Calculated properties

r2SCAN gives interstitial O in amorphous In-Ga oxide (In:Ga = 1:2) (at a site where it rests at charge 0 as a peroxide ion, with O bonded to Ga at 1.82 Å, and O bonded to Ga at 1.81 Å, Ga at 2.22 Å, Fermi level at the conduction band minimum, against ½O2) (remark: a learned potential made the glass; not checked against measurements, and a related check on crystals missed; one site in one model; includes a lasting rearrangement of the glass) a defect formation energy, q = -2 of -1.55 eV.
r2SCAN+rVV10//rev-vdW-DF2 predicts that Ta(HBr)(NH)Br* on the N-terminated ε-TaN(10-11) surface (remark: the same calculation in rev-vdW-DF2 missed its lab check) has an E_f (vs. Ta(s), HBr(g), NH3(g), H2(g)) of -4.08 eV.
HISS predicts that F interstitial in 2:2:1 (In:Ga:Zn) amorphous In-Ga-Zn oxide (at a site where it rests at charge -1 as a fluoride ion, with F bonded to Ga at 2.15 Å, Ga at 2.25 Å, In at 2.27 Å, Fermi level at the conduction band minimum, against ½F2) (remark: a learned potential made the glass; not checked against measurements; one site in one model) has a defect formation energy, q = -1 of -3.39 eV.
DD-PBE0 gives F interstitial in 1:1:2 (In:Ga:Zn) amorphous In-Ga-Zn oxide (at a site where it rests at charge -1 as a fluoride ion, with F bonded to Zn at 2.19 Å, In at 2.24 Å, In at 2.24 Å, Fermi level at the conduction band minimum, against ½F2) (remark: a learned potential made the glass; not checked against measurements; one site in one model) a defect formation energy, q = -1 of -3.60 eV.